DFT-HSE06 gives substitutional Ga on the As site near the interface of HfO2 on GaAs(110) (1.1 Å into the GaAs from interface 1, the upper (110) face of GaAs against HfO2, site bonded to 3 Ga + 1 Hf) (remark: one site in one model; one charge is only metastable; this method missed its lab check) a vertical level above valence band of GaAs (charge +1 to 0) of 0.21 eV, a relaxation energy after the vertical transition (charge +1 to 0) of 0.42 eV and a mass-weighted displacement ΔQ between the charge states (+1/0) of 3.3 amu^½ Å. DFT-HSE06 predicts that a Ga vacancy near the Al2O3/Ga-terminated GaAs(001) interface (3.2 Å into the GaAs from interface 1, the upper cation-terminated (001) face of GaAs against Al2O3, site bonded to 4 As) (remark: one site in one model; a metastable level; not converged with the cell's size; this method missed its lab check) has a vertical level above valence band of GaAs (charge -2 to -3) of 1.02 eV, a relaxation energy after the vertical transition (charge -2 to -3) of 0.28 eV, a vertical level above valence band of GaAs (charge -3 to -2) of 0.56 eV, a relaxation energy after the vertical transition (charge -3 to -2) of 0.18 eV and a mass-weighted displacement ΔQ between the charge states (-2/-3) of 3.8 amu^½ Å.